DFT results

We ran r2SCAN meta-GGA on a monoclinic O1 S2 Y2(10-2) slab (#14) (S termination above Y, from the bulk band edges) and found that its EA is 2.83 eV.
When the (0001) surface of WMo3Se8 (P-6m2) (ending in Se over Mo, Se, Se, Mo, Se, Se and W, from the bulk band edges) is calculated with HSE06 hybrid DFT, the EA is 3.94 eV.
When the (100) surface of CdSb2 (I4122) (ending in half a plane of Cd over Sb, from the bulk band edges) is calculated with HSE06 hybrid DFT, the EA is 4.30 eV.
We ran HSE06 hybrid DFT on an orthorhombic Ag2 Cd1 S2 Se2 Sn1(101) slab (#42) (Se2S termination above 2 Ag, from the bulk band edges) and found that its EA is 5.25 eV.
When a tetragonal As2 Ca1 O8 Zr1(100) slab (#119) (O termination above O and CaZrAs2O4, from the bulk band edges) is calculated with r2SCAN meta-GGA, the EA is 3.70 eV.
We ran r2SCAN meta-GGA on a clinopyroxene ZnSiO3(110) slab (#15) (O (out of SiO2) termination above SiO (out of SiO2) and O, from the bulk band edges) and found that its EA is 4.73 eV.
We ran r2SCAN meta-GGA on a monoclinic Be1 P2(11-1) slab (#15) (Be3P3 termination above BeP5, from the bulk band edges) and found that its EA is 4.03 eV.
We ran HSE06 hybrid DFT on a rhombohedral O6 Rh1 Sr4(10-11) slab (#167) (Sr termination above 2 O, from the bulk band edges) and found that its EA is 3.25 eV.
We ran r²SCAN+U on the (11-20) surface of HfV2MoO6 (R3) (ending in O over O, O and HfV2Mo, from the bulk band edges) and found that its EA is 3.68 eV.
When a triclinic Bi4 Mg1 O8(010) slab (#2) (a half layer of Bi termination above O, from the bulk band edges) is calculated with r2SCAN meta-GGA, the EA is 3.84 eV.
When the (11-20) surface of Ho(OH)3 (P63/m) (ending in 2 H over O and O, from the bulk band edges) is calculated with r2SCAN meta-GGA (remark: 4f levels left out), the EA is 1.39 eV.
We ran HSE06 hybrid DFT on a monoclinic Ag1 Co1 F5(110) slab (#15) (a half layer of F termination above F and 2 Ag, from the bulk band edges) and found that its EA is 6.94 eV.
We ran HSE06 hybrid DFT on a monoclinic As4 Ca3 Ge2(010) slab (#14) (Ca2As2 termination above Ge, from the bulk band edges) and found that its EA is 3.33 eV.
When the (100) surface of Ca2NF (Fd-3m) (ending in Ca over NF, from the bulk band edges) is calculated with r2SCAN meta-GGA, the EA is 0.71 eV.
When the (010) face of alpha-C2SH (Ca2SiO3(OH)2) (CaO2 termination above CaO, from the bulk band edges) is calculated with HSE06 hybrid DFT, the EA is 0.48 eV.
We ran HSE06 hybrid DFT on a cubic Al1 Li1 Si1(100) slab (#216) (LiAl termination above Si, from the bulk band edges) and found that its EA is 3.00 eV.
When a triclinic Ba2 O18 Ru7(001) slab (#2) (O termination above Ru, from the bulk band edges) is calculated with r2SCAN meta-GGA, the EA is 5.23 eV.
When a monoclinic PrAl3(BO3)4(10-2) slab (O (out of 3 O) termination above a half layer of B4O6, 2 O (out of 3 O) and PrAl3, from the bulk band edges) is calculated with r2SCAN meta-GGA (remark: 4f levels left out), the EA is 2.54 eV.
We ran HSE06 hybrid DFT on a rhombohedral Ca3 Mn1 Ni1 O6(10-11) slab (#167) (Ca termination above O, from the bulk band edges) and found that its EA is 1.27 eV.
When a hexagonal Au1 Cu1 Ga2 O4(10-12) slab (#187) (a half layer of O termination above CuO, from the bulk band edges) is calculated with r2SCAN meta-GGA, the EA is 4.74 eV.
We ran r2SCAN meta-GGA on the (0001) surface of ilmenite AgSbO3 (R-3) (ending in Ag over 3 O, from the bulk band edges) and found that its EA is 4.85 eV.
We ran r²SCAN+rVV10 on a monoclinic Na2O2·8H2O(100) slab (#15) (H termination above O, from the bulk band edges) and found that its EA is 0.36 eV.
When the (100) surface of Zn2TiO4 (P4322) (ending in half a plane of Zn over 2 O, from the bulk band edges) is calculated with HSE06 hybrid DFT, the EA is 2.31 eV.
When a trigonal Bi1 Ge1 Te3(11-26) slab (#162) (1.5 Te (out of Bi1 Ge1 Te3) termination above Ge0.5Te1.5 (out of Bi1 Ge1 Te3), BiGe0.5Te1.5 (out of Bi1 Ge1 Te3), BiGeTe1.5 (out of Bi1 Ge1 Te3) and Bi1 Ge1 Te3, from the bulk band edges) is calculated with r²SCAN+rVV10, the EA is 4.62 eV.
When a monoclinic Ca3 O8 V2(201) slab (#12) (O termination above 2 O, from the bulk band edges) is calculated with r2SCAN meta-GGA, the EA is 3.36 eV.
When a tetragonal Ag2 Al1 Ga1 S4(102) slab (#82) (S termination above Ag2GaAlS2, from the bulk band edges) is calculated with HSE06 hybrid DFT, the EA is 4.02 eV.
When a monoclinic As3 Ge2 Si1(20-1) slab (#12) (As termination above As and As, from the bulk band edges) is calculated with HSE06 hybrid DFT, the EA is 3.90 eV.
We ran HSE06 hybrid DFT on an antiperovskite Na3OCl(210) slab (Na2O termination above NaCl, from the bulk band edges) and found that its EA is 1.23 eV.
When the (100) surface of Y2SnSe4 (C2/m) (ending in half a plane of Sn over Se, from the bulk band edges) is calculated with r²SCAN+rVV10, the EA is 3.68 eV.
We ran r2SCAN meta-GGA on a monoclinic O4 Y2(11-1) slab (#12) (O termination above O and Y, from the bulk band edges) and found that its EA is 1.48 eV.
When a rhombohedral B2 Co1 O6 Sn1(0001) slab (#148) (a half layer of Co termination above BO3, from the bulk band edges) is calculated with HSE06 hybrid DFT, the EA is 1.83 eV.
When a monoclinic Ba2 Cl7 Gd1(010) slab (#14) (Cl termination above Ba, from the bulk band edges) is calculated with HSE06 hybrid DFT, the EA is 1.70 eV.